monoclinic BaSrSiO₄ (P2₁/m, #11), (011) facet by DFT (r2SCAN) => surface energy per unit area 0.65 J m⁻²
orthorhombic HfP₂S₆ (Fdd2, #43), (101) facet by DFT (r2SCAN) (remark: may be polar) => surface energy per unit area 0.20 J m⁻²